Computed values

r²SCAN+rVV10 run on Ti2Cd [I4/mmm], with the lattice vectors of Ti2Ir finished: calculated energy gap = 0.0 eV
HSE06 run on rock-salt CaO [Fm-3m], at 8 GPa finished: calculated energy gap = 5.3 eV; vs observed: CaO (Fm-3m) at ambient pressure: band gap 7.0 eV
r²SCAN run on NiPt5Fe2 [I4/mmm], biaxial ε∥ = -1.2%, (001) plane finished: calculated energy gap = 0.0 eV
GGA-PBEsol run on TiVC2 [P63/mmc] finished: calculated energy gap = 0.0 eV
HSE06 run on ordered Mg0.4Cd0.6S0.4Te0.6 [Imm2] finished: calculated energy gap = 1.7 eV
HSE06 run on KTlPdClBr3 [Pm] finished: calculated energy gap = 2.5 eV
PBEsol+D3 run on ordered K0.5Cs0.5AlSi [P4mm] finished: calculated energy gap = 0.0 eV
vdW-DF-cx run on Mg2La2Au2Si3Ge [C2] finished: calculated energy gap = 0.0 eV
HSE06 run on LaRh2Si2N [I4/mmm], +1.5% biaxial strain in the (100) plane finished: calculated energy gap = 0.0 eV
HSE12 run on C11b Cr2Al [I4/mmm], -2% uniaxial strain along [100] finished: calculated energy gap = 0.0 eV
HSE06 run on ordered GeS0.5Te0.5 [R3m], at p = 4 GPa finished: calculated energy gap = 0.6 eV
SCAN+rVV10 run on weberite-type La3TaO7 [Cmcm], -1% uniaxial strain along [010] finished: calculated energy gap = 3.9 eV; vs observed: unstrained La3TaO7 (orthorhombic weberite, Cmcm): band gap 4.6 eV
WC run on LiBSiO4 [I-4] finished: calculated energy gap = 6.6 eV
revTPSS run on YNiC2 [Amm2] finished: calculated energy gap = 0.0 eV
HSE06 run on KTlS2 [I4/mcm] finished: calculated energy gap = 2.3 eV
rSCAN run on YNaSTe [R3m] finished: calculated energy gap = 1.6 eV